formula	functional	remark	bond dissociation energy at 0 K [eV]
the gas-phase dissociation AlCl(NMe3) → AlCl + NMe3	CCSD(T)//ωB97X-D3(BJ)	not checked against measurements	0.65
gas-phase dissociation Al(CH2tBu)Cl2 → AlCl2 + CH2tBu	B2GP-PLYP-D3(BJ)//ωB97X-D3(BJ)	not checked against measurements	3.38
the gas-phase dissociation TaF4(NHMe) → TaF4 + NHMe	ωB97M-V//ωB97X-D3(BJ)	not checked against measurements	3.99
reaction ZnHF(g) → ZnH(g) + F(g)	B2GP-PLYP-D3(BJ)//ωB97X-D3(BJ)	not checked against measurements	5.46